Calculated properties

According to ωB97M-V//ωB97X-D3(BJ), gas-phase removal of the pyridine ligand from YCl3(py) to give bare YCl3 (py: pyridine) (remark: not checked against measurements) has a bond dissociation energy at 0 K of 1.63 eV. At the CCSD(T)//ωB97X-D3(BJ) level, the gas-phase dissociation Co(MeCp)H → CoH + MeCp (remark: not checked against measurements; spin-contaminated) shows a bond dissociation energy at 0 K of 3.62 eV. According to r2SCAN-D4//ωB97X-D3(BJ), the gas-phase dissociation LaCl2(OSiMe3) → LaCl(OSiMe3) + Cl (remark: not checked against measurements) has a bond dissociation energy at 0 K of 5.23 eV. At the B2GP-PLYP-D3(BJ)//ωB97X-D3(BJ) level, the gas-phase dissociation GaMe3(thf) → GaMe3 + THF (thf: tetrahydrofuran) (remark: not checked against measurements) shows a bond dissociation energy at 0 K of 0.68 eV. According to B2GP-PLYP-D3(BJ)//ωB97X-D3(BJ), the gas-phase dissociation Mg(SiMe3)2 → Mg(SiMe3) + SiMe3 (remark: not checked against measurements) has a bond dissociation energy at 0 K of 2.24 eV. According to ωB97M-V//ωB97X-D3(BJ), the gas-phase dissociation Cr(CO)4(SMe2) → Cr(CO)3(SMe2) + CO (remark: not checked against measurements) has a bond dissociation energy at 0 K of 1.58 eV. According to PBE0-D3(BJ)//ωB97X-D3(BJ), the gas-phase dissociation YEt2(OH) → YEt2 + OH (remark: not checked against measurements) has a bond dissociation energy at 0 K of 5.34 eV. According to B2GP-PLYP-D3(BJ)//ωB97X-D3(BJ), the gas-phase dissociation Te(NEtMe)2 → Te(NEtMe) + NEtMe (remark: not checked against measurements) has a bond dissociation energy at 0 K of 1.72 eV. At the ωB97M-V//ωB97X-D3(BJ) level, the gas-phase dissociation SbCl2(OtBu) → SbCl(OtBu) + Cl (remark: not checked against measurements) shows a bond dissociation energy at 0 K of 3.49 eV. At the CCSD(T)//ωB97X-D3(BJ) level, the gas-phase dissociation Al(CH2Ph)Cl2 → Al(CH2Ph)Cl + Cl (remark: not checked against measurements) shows a bond dissociation energy at 0 K of 5.08 eV. According to CCSD(T)//ωB97X-D3(BJ), the gas-phase dissociation ZnMe(iBu) → ZnMe + iBu (remark: not checked against measurements) has a bond dissociation energy at 0 K of 3.15 eV. At the B2GP-PLYP-D3(BJ)//ωB97X-D3(BJ) level, the gas-phase dissociation SbCl3(OMe2) → SbCl3 + Me2O (remark: not checked against measurements) shows a bond dissociation energy at 0 K of 0.41 eV. At the PBE0-D3(BJ)//ωB97X-D3(BJ) level, the gas-phase dissociation TeCl(OtBu) → Te(OtBu) + Cl (remark: not checked against measurements) shows a bond dissociation energy at 0 K of 2.77 eV. According to B2GP-PLYP-D3(BJ)//ωB97X-D3(BJ), gas-phase removal of the pyridine ligand from ScCl3(py) to give bare ScCl3 (py: pyridine) (remark: not checked against measurements) has a bond dissociation energy at 0 K of 1.85 eV. According to CCSD(T)//ωB97X-D3(BJ), the gas-phase dissociation ZrCp(NH2)2 → ZrCp(NH2) + NH2 (remark: not checked against measurements) has a bond dissociation energy at 0 K of 4.39 eV. According to B2GP-PLYP-D3(BJ)//ωB97X-D3(BJ), the gas-phase dissociation La(NMe2)3 → La(NMe2)2 + NMe2 (remark: not checked against measurements) has a bond dissociation energy at 0 K of 3.42 eV.